Q: What does RPA@r2SCAN give for Ag3Ga2 (P-3m1) (remark: doubtful: it includes the strain energy of another functional's geometry)?
A: The heat of formation is 0.1 eV per atom.

Task: estimate the DFT (PBEsol) result for Sc3Rh2Pt (P4/mmm).
Answer: volume per atom 17 Å^3/atom

Task: estimate the EAM (force field) result for L12 PtPd3.
Answer: volume per atom 15 Å^3/atom

Task: estimate the DFT (PBEsol) result for Ir2CuZn (P4mm).
Answer: bulk modulus 220 GPa

Q: What does HSE06 hybrid DFT give for Zr3Ti3Al2Si (P-62m) (on the lattice of Zr3Ti3Sn2Si)?
A: The calculated bandgap is 0.0 eV.

Task: estimate the DFT (PBEsol) result for PtBiS (P213).
Answer: volume per atom 21 Å^3/atom

Q: What does r2SCAN meta-GGA give for ZrGe (Fm-3m)?
A: The heat of formation is -0.9 eV per atom.

Task: estimate the DFT (PBEsol) result for Cs3AgAuI (I4/mmm).
Answer: bulk modulus 12 GPa